First-principles data

According to v2-sregTM, orthorhombic Ti3Nb2Ru3 [Cmmm] has a near-Fermi-level density of states (DOS, window half-width ≈ 0.2 eV) of 0.732 states/eV per atom.

At the r2SCAN level, cubic Nb3W5 [Im-3m] shows an a of 6.422 Å, a calculated density of 15.02 g cm⁻³ and a mean nearest-neighbour distance of 2.781 Å.

According to r2SCAN+SOC, LaGa3 [I4/mmm] (on the lattice of YGa3) has a near-Fermi-level density of states (DOS, window half-width ≈ 0.4 eV) of 0.555 states/eV per atom.

According to MVS, tetragonal Au3BiSe4 [I-42m] has a R at 589 nm of 18.87 %, an optical constant n at 589 nm of 2.267, an absorption index k at 589 nm of 0.711, an optical constant n at 193 nm of 1.969 and an absorption index k at 193 nm of 1.461.